Calculated properties

Task: estimate the HSE06 on r²SCAN geometries result for an O atom (bonded to 2 In and 2 Zn at 2.01 to 2.38 Å) in amorphous In-Zn-O with In:Zn = 2:1 (quenched sample no. 7, free of defects) (remark: such values missed their lab check; a learned potential made the glass).
Answer: oxygen-17 quadrupolar coupling C_Q 3.28 MHz

Task: estimate the HSE06 on r²SCAN geometries result for the recoil ejection of Si(OH) from the surface of α-quartz SiO2(10-10) with 7.6 vicinal silanols per nm² (kick along the outward normal to the group Si(OH) as a whole, which has 3 Si-O bonds to the surface and whose Si lies 1.35 Å below the highest atom, 1.31 nm² cell at 0 K) (remark: not checked against measurements).
Answer: energy required to fully detach neutral Si(OH) without re-optimisation of either fragment 16.29 eV

Task: estimate the RPBE on r²SCAN geometries result for the Ag_Al defect in Al (space group Fm-3m) (remark: not checked against measurements).
Answer: dissolution energy of Ag, referenced to bulk Ag 0.05 eV

Task: estimate the G0W0 from r²SCAN + r²SCAN+rVV10 relaxation energies result for the Pt_Ge defect in Ge4SeS3 (space group P-1) (ordered alloy, Wyckoff position 2i with 2 S and 1 Se neighbors at an average distance of 2.48 Å) (remark: spin-orbit coupling matters here, and is left out; a charge may not be stable; less sure for a partly filled d or f shell; not converged with the cell's size; not checked against measurements).
Answer: transition level (0/-2) above Ev 0.82 eV

Task: estimate the HSE06 result for Mg on Al's site next to interstitial H in wurtzite AlN (space group P63mc) (charge -1, spin 1/2, about Cs symmetry, nucleus: H with 3 Al at 1.97 to 2.06 Å and 3 N at 2.07 to 2.14 Å, part of the defect and with the most spin) (remark: this charge is never the stable one).
Answer: isotropic hyperfine constant a of the ¹H nucleus 1112 MHz, axial component b of the ¹H hyperfine tensor (with A∥ = a + 2b) 1.40 MHz, Voronoi atomic spin population ρ 0.529 electrons, l = 0 projected spin population in the atom's PAW sphere 0.290 electrons and local p-channel spin population (PAW-sphere projection) 0.002 electrons

Q: What does LC-ωPBE-D3(BJ)/SMD//B3LYP-D4 give for the aqueous cleavage of the Ge-Si bond of Ge(OH)-Si at a corner of a ten-atom cage cut from silicon and capped with H, as on a (111) face, with Si elsewhere (a cluster model of SiGe) by HF2⁻ (3 further explicit waters, etchant at 1 mol/L, direct path with no adduct) (remark: this method missed its lab check)?
A: The Gibbs free energy of association of the separated reactants into the reactant complex at 25 °C is 23.7 kJ/mol, the Gibbs energy of activation Δ‡G with respect to the separate reactants (Ge-F forms as Ge-Si breaks, transfer of 2 H, T = 25 °C) is 167.7 kJ/mol and the Gibbs free energy of the product complex relative to the separated reactants at 25 °C is 31.5 kJ/mol.

Task: estimate the B3LYP-D4/C-PCM result for the first transition state in the aqueous cleavage of the B-O bond of B(OH)2-OSi(OH)3 (a cluster model of borosilicate glass) by H3PO4 (6 further explicit waters, etchant at 1 mol/L, associative path; at this point: B-O forms and H transfer).
Answer: B–O_LG distance (LG: leaving group) 1.404 angstrom, magnitude of the imaginary vibrational frequency 178 cm-1, length of the forming B–O bond 1.968 angstrom and angle between the forming bond and the leaving-group bond 96 deg

Q: What does HSE06 give for missing O atom with F added, near the boundary of amorphous HfO2 on amorphous SiO2 (model 2) (1.0 Å deep in a-HfO2, measured from interface 1) (remark: one site in one model; a lower structure may be missing; not checked against measurements)?
A: The reaction energy for defect passivation using F2 molecules as source or sink of atoms, Fermi level at the middle of the amorphous HfO2 band gap (exothermic negative) is -5.14 eV and the energy change on passivation from HF, evolving 1/2 H2, with the Fermi level at midgap of amorphous HfO2 (exothermic < 0) is -2.23 eV.

Task: estimate the LAK on r²SCAN geometries result for an O atom (of a hydroxyl; neighbours Ga at 1.89 Å (which has 4 O), Ga at 1.92 Å (4 O); H at 0.973 Å; 0.97 Å from the defect) at interstitial H (charge +1; as a hydroxyl; nearest metals Ga at 2.4 Å, Ga at 2.5 Å, Ga at 2.7 Å, Ga at 3.0 Å and Ga at 3.5 Å) in Ga2O3 in the amorphous phase (remark: such values missed their lab check; a learned potential made the glass; includes a lasting rearrangement of the glass; the sign means little, as η is near 1).
Answer: oxygen-17 quadrupolar coupling C_Q 7.10 MHz and quadrupole asymmetry parameter η 0.97

Q: What does r²SCAN ΔSCF give for As on Ga's site next to S on As's site in zinc-blende GaAs (space group F-43m) (charge +1, atom: As with 3 As at 2.48 to 2.49 Å and 1 S at 3.05 Å, part of the defect) (remark: such values missed their lab check; one k-point can split like atoms by about 0.3 eV)?
A: The ΔEB(As 3d) relative to the perfect crystal is 1.15 eV, the initial-state term of ΔEB(As 3d) (defective minus perfect crystal) is 1.20 eV and the final-state term of the As 3d CLS (referenced to the defect-free bulk) is -0.05 eV.

Task: estimate the RPBE on rescaled rev-vdW-DF2 geometries result for substitutional Sb at the Ti site 5.1 Å below the Si/Ti-terminated TiSi(210) surface (axes b < c < a) (remark: the same calculation in rev-vdW-DF2 missed its lab check on pure metals).
Answer: E_subst for Sb replacing Ti, with μ(Sb) = E(SbH3, gas) − (3/2)E(H2, gas) and μ(Ti) = E(solid Ti) per atom 3.83 eV

Task: estimate the r2SCAN result for a Zn atom (bonded to 5 O; 3.45 Å from the defect) at interstitial H (charge -1; as H on metal; nearest metals Zn at 1.7 Å, In at 2.0 Å, Zn at 2.8 Å, In at 3.3 Å and Zn at 3.4 Å) in amorphous oxide with a metal composition of In:Ga:Zn = 1:1:4 (remark: such values missed their lab check; a learned potential made the glass; usually not the lowest form at this charge).
Answer: ⁶⁷Zn quadrupole coupling C_Q (eQV_zz/h) -18.2 MHz and quadrupole asymmetry parameter η 0.31

Q: What does HSE06 give for Ti on Si's site next to a vacancy of C in 4H-SiC (space group P63mc) (in its lowest form at each charge) (remark: not checked against measurements)?
A: The lowest eigenvalue of the elastic dipole tensor in charge state +1, with the Fermi level at the VBM (positive for lattice expansion) is -2.5 eV, the intermediate principal value of the elastic dipole tensor (positive = expansive) for charge state +1, Fermi level at the VBM is -1.4 eV and the largest eigenvalue of the defect force-dipole tensor at charge +1, with the Fermi level at the valence band edge (positive when the defect expands the lattice) is 7.5 eV.

Q: What does PBE0-D3(BJ)/SMD//B3LYP-D4 give for the aqueous cleavage of the Ge-O bond of GeF3-OSi(OH)3 (a cluster model of a silicate of Ge) by water (3 further explicit waters, in pure water, an alternative to the lowest path found, associative path) (remark: this method missed its lab check)?
A: The Gibbs free energy barrier at 25 °C (largest rise from the reactants or any preceding minimum) is 49.6 kJ/mol.

Task: estimate the HSE06 on r²SCAN geometries result for an O atom (bonded to 1 In and 2 Ga; to 1 In, 2 Ga and 1 Zn without the defect; 2.33 Å from the defect) at an O vacancy (charge 0; the missing O was bonded to 1 In and 2 Ga; nearest metals Ga at 1.4 Å, Ga at 1.5 Å, In at 3.3 Å, In at 3.4 Å and Ga at 3.5 Å) in amorphous oxide with a metal composition of In:Ga:Zn = 1:2:1 (remark: such values missed their lab check; a learned potential made the glass; includes a lasting rearrangement of the glass).
Answer: oxygen-17 quadrupolar coupling C_Q -3.35 MHz

Q: What does r²SCAN+rVV10 give for the reaction H* + H* → H2(g) (recombinative desorption) at two neighbouring top atoms (Ge-H and Sn-H) on Ge(111) surface with H termination (1.25 nm² simulation cell) (remark: not checked against measurements)?
A: The reaction energy to the separated products is 1.21 eV, the ΔE(ads. products), pre-desorption reaction energy is 1.15 eV and the desorption energy of the gaseous product is 0.07 eV.

Q: What does ωB97M-V//ωB97X-D3(BJ) give for gaseous Fe(CO)4(PF3) (name: tetracarbonyl(trifluorophosphine)iron)?
A: The iron 3d content of the orbital vacated by vertical electron removal is 60 %, the carbon 2p content of the orbital vacated by vertical electron removal is 17 %, the oxygen 2p content of the orbital vacated by vertical electron removal is 14 % and the RMS radius of the vertically ionized orbital is 1.6 angstrom.

Q: What does RPBE give for an O vacancy near the interface of SiO2 on the polar faces of 4H-SiC (5.2 Å into the amorphous SiO2 from interface 1, the Si face, (0001), of 4H-SiC against SiO2, total charge 0, reaction: Si-Si + a free H atom → Si• + H-Si, or a bridge of H) (remark: one path at one site in one model; more than one step, with one saddle converged; not checked against measurements)?
A: The reverse energy barrier is 1.49 eV.

Task: estimate the ωB97X-D3(BJ) result for the TS of the silylation WO2Cl2(g) + Si2Cl6(g) → WO2(SiCl3)Cl(g) + SiCl4(g) (on the singlet potential energy surface).
Answer: d(W–Cl) of the breaking bond 2.48 angstrom, Mayer bond order for the W-Cl bond being cleaved 0.59, breaking Si-Si bond distance 2.64 angstrom, Mayer bond order of the breaking Si-Si bond 0.59, length of the forming W–Si bond 2.82 angstrom and Mayer bond order between the bond-forming W and Si atoms 0.28

Task: estimate the ωB97M-V/SMD//B3LYP-D4 result for the aqueous cleavage of the Si-O bond of Si(OH)2-O in the ring Si(OH)2O(SiH2O)2 (a cluster model of strained SiO2) by HO2⁻ (keeping its O-O bond) (explicit solvation by 3 further H2O, 1 mol dm⁻³ etchant, by an associative mechanism) (remark: this method missed its lab check).
Answer: Gibbs free energy of association of the separated reactants into the reactant complex at 25 °C -21.8 kJ/mol, Gibbs free energy of the first transition state (Si-O bond formation) relative to the separated reactants at 25 °C 23.9 kJ/mol, ΔG(INT) vs. separated reactants (adduct, 25 °C) -3.8 kJ/mol, Gibbs energy of the Si–O cleavage transition state (TS2) at 25 °C measured from the reactants at infinite separation 29.7 kJ/mol and Gibbs free energy of the product complex relative to the separated reactants at 25 °C -11.9 kJ/mol

Q: What does harmonic transition-state theory on optB88-vdW//rev-vdW-DF2 give for the dissociation of adsorbed NH3 into adsorbed NH2 and H on Cl-precovered Ru(0001) (6.9 Cl atoms per nm²) (periodic surface cell of 1.02 square nanometres) (remark: the same calculation in rev-vdW-DF2 missed its lab check on clean surfaces' barriers)?
A: The log10 kf(200 °C) in s⁻¹ is -3.5, the log10 kf(300 °C) in s⁻¹ is -0.5, the log10 kf(400 °C) in s⁻¹ is 1.7, the log10 of the reverse rate constant in s⁻¹ at 300 °C, per site at unit coverages is 5.7 and the log10(sr) at 300 °C, with sr the reactive sticking coefficient without blocking by the layer is -7.4.

Task: estimate the optB86b-vdW result for monolayer ZrSSe on monolayer ZrSe2, Se-Zr-S from the bottom, in AbC AbC stacking (site letters run upward, cations lowercase and anions uppercase, layers constrained to equal in-plane lattice constants) (remark: not checked against measurements; sensitive to the choice of valence shells).
Answer: vertical distance between the nearest atomic planes of adjacent layers 2.970 angstrom

Task: estimate the r²SCAN+rVV10 result for the band of the antisymmetric deformation of CH3 bonded to Al and Mo (mixed with the antisymmetric deformation of CH3 bonded to Al; the higher in wavenumber of 2 such; one mode per cell) at the reacting site after the step AlMe3 → AlMe2* + Me* on bare Mo(110) surface (slab model with a cell area of 1.1 nm²) (remark: not checked against measurements; the product may have lower forms).
Answer: IR band intensity per simulation cell (electric field along the surface normal) 1.2 km/mol

Q: What does RPBE ΔSCF on r²SCAN+rVV10 geometries give for a Si atom (in ClH2Si; bonded to 2 H and Cl, and to Au of the surface) of the adsorbed product of the step SiH2Cl2 → SiH2Cl* + Cl* on pristine Au(111) (adsorbate coverage of 0.86 per nm²) (remark: its lab check passed, but had no case like this; the real surface's full reconstruction is left out; the product may have lower forms)?
A: The EB(Si 2p3/2) (EF = 0, calibrated to one experimental line) is 100.07 eV.

Task: estimate the r²SCAN+rVV10 + harmonic transition-state theory on rescaled r²SCAN geometries and vibrations result for interstitial C (C_i) diffusion in Ti2AlN (space group P63/mmc) (stable site: C in place of N, N pushed out, slowest path, the [001] direction) (remark: not checked against measurements; the lowest interstitial has a host atom off its site, which may take a high barrier to reach; in the undisturbed crystal it would dissolve less, bind to vacancies more strongly and perhaps move faster; reaching this path from the most stable site may cost more).
Answer: log₁₀ D (D in m²/s) at 100 °C -69.5, log₁₀ D (D in m²/s) at 400 °C -41.1, log₁₀ D (D in m²/s) at 800 °C -28.0, activation energy for diffusion from the Arrhenius slope at 400 °C 4.72 eV and common logarithm of the diffusion frequency factor D₀ in m²/s at 400 °C -5.8

Task: estimate the HSE06 on r²SCAN+rVV10 geometries result for polar o-Hf0.5Zr0.5O2 with 3.12% of the cations replaced by Sr and 1.56% of the O sites left vacant as compensation (ε = +1% (biaxial), (111) film, Zr16Hf15SrO63 SQS supercell, uniform P reversal, spacer and polar layers trading places) (remark: not checked against measurements).
Answer: barrier height for polarization switching 51.9 meV per formula unit

Q: What does transition-state theory on HSE06//r²SCAN+rVV10 with r²SCAN+rVV10's prefactor give for a single Pb adatom on 1L h-BN (remark: the same calculation in r2SCAN+rVV10 missed its lab check on barriers; only a scale, as the barrier is under 3 kT)?
A: The k_hop per path along the easiest direction (T = 250 °C) is 8.6e+10 s⁻¹ and the k_hop per path along the easiest direction (T = 400 °C) is 1.7e+11 s⁻¹.

Task: estimate the r2SCAN result for the Ir_Al defect in RuAl (space group Pm-3m) (remark: not checked against measurements).
Answer: heat of solution of iridium (references: bulk Ir and bulk Al) 2.06 eV

Task: estimate the r2SCAN result for an O atom (bonded to 4 In; 3.30 Å from the defect) at an O vacancy (charge 0; the missing O was bonded to 3 In and 1 Ga; nearest metals In at 1.5 Å, In at 2.4 Å, Ga at 2.5 Å, In at 2.6 Å and In at 2.8 Å) in amorphous In-Ga-O with In:Ga = 3:1 (remark: not checked against measurements; a learned potential made the glass; it may ionize in a larger cell; includes a lasting rearrangement of the glass; with the core hole its sign may differ).
Answer: O 1s BE shift (initial state only) vs. mean O BE of the defect-free film 0.20 eV and initial-state chemical shift of the O 1s XPS binding energy from the same atom's defect-free value -0.16 eV

Task: estimate the HSE06 on r²SCAN geometries result for a Zn atom (bonded to 4 O; 3.73 Å from the defect) at interstitial H (charge +1; as a hydroxyl; nearest metals Ga at 2.4 Å, Zn at 2.6 Å, In at 2.7 Å, Ga at 3.2 Å and Zn at 3.3 Å) in amorphous InGaZnO4 of low density (4.75 g/cm³) (remark: such values missed their lab check; a learned potential made the glass; includes a lasting rearrangement of the glass).
Answer: ⁶⁷Zn quadrupole coupling C_Q (eQV_zz/h) -14.4 MHz

Q: What does ωB97X-D3(BJ) give for the transition state of the gas-phase protolysis PtClI(CO)2 + HI → PtI2(CO)2 + HCl (singlet path)?
A: The d(Pt–Cl) of the breaking bond is 2.52 angstrom, the Mayer bond order for the Pt-Cl bond being cleaved is 0.46, the d(H–I) of the breaking bond is 1.95 angstrom, the Mayer bond order for the H-I bond being cleaved is 0.44, the length of the forming Pt–I bond is 2.93 angstrom and the Mayer bond order between the bond-forming Pt and I atoms is 0.37.

Task: estimate the r2SCAN result for a Zn atom (bonded to 4 O; 3.64 Å from the defect) at interstitial H (charge +1; as a hydroxyl; nearest metals Zn at 2.3 Å, Zn at 2.5 Å, Zn at 2.5 Å, Zn at 2.6 Å and Zn at 2.7 Å) in amorphous Ga-Zn-O with Ga:Zn = 1:5 (remark: not checked against measurements; a learned potential made the glass; without the cell's charged background, about 0.2 eV higher per unit of positive charge; with the core hole its sign may differ).
Answer: Zn 1s BE shift (initial state only) vs. mean Zn BE of the defect-free film -0.33 eV and initial-state chemical shift of the Zn 1s XPS binding energy from the same atom's defect-free value 0.00 eV